Within PBEsol, a neutral Ge vacancy in ilmenite-type MnGeO3 [R-3] (40-atom cell) is found to have a total magnetic moment per cell of 2 Bohr magnetons and a maximum spin magnetic moment on a single atom of 4.375 Bohr magnetons.
A Cd-on-Ga substitution (next to 1 Ga, 2 Se and 1 Te) in Ga3Te2Se [C2/m, No. 12] (1 in 18) was studied in HSE06, where its total magnetic moment per cell equals 1 Bohr magnetons and its maximum spin magnetic moment on a single atom equals 0.174 Bohr magnetons.
A neutral La vacancy (site 2 of 2) in WHfLa2O8 [Pc, No. 7] (24-atom cell) was studied in PBEsol, where its total magnetic moment per cell equals 3 Bohr magnetons and its maximum spin magnetic moment on a single atom equals 0.355 Bohr magnetons.
A Cd-on-Ga substitution in AlGaIn2O6 [R3, No. 146] (1 in 4) was studied in PBE+D3(BJ), where its total magnetic moment per cell equals 1 Bohr magnetons and its maximum spin magnetic moment on a single atom equals 0.117 Bohr magnetons.
C substituting for N (site 2 of 4) in YAl3N4 [P3m1] (1 in 16) was studied in PBE, where its total magnetic moment per cell equals 1 Bohr magnetons and its maximum spin magnetic moment on a single atom equals 0.279 Bohr magnetons.
Within r²SCAN, a S-on-Cl substitution in BaPCl [Cc, No. 9] (under -3% of biaxial strain in the (001) plane (on the ordered crystal's own axes), 25% S) (remark: doubtful: the moment doesn't fit the electron count, so bands are partly filled on this k-mesh) is found to have a total magnetic moment per cell of 0.557 Bohr magnetons and a maximum spin magnetic moment on a single atom of 0.123 Bohr magnetons.
Within PBE, a neutral As-on-Al antisite defect (site 2 of 4) in Al4BAs5 [R3m, No. 160] (40-atom cell) (remark: doubtful) is found to have a total magnetic moment per cell of 0.500 Bohr magnetons and a maximum spin magnetic moment on a single atom of 0.038 Bohr magnetons.
Sb substituting for Se in MoSSe [P-6m2] (under +2% of biaxial strain in the (0001) plane, 1 in 8) was studied in HSE06 (remark: doubtful), where its total magnetic moment per cell equals 0.000 Bohr magnetons and its maximum spin magnetic moment on a single atom equals 0.001 Bohr magnetons.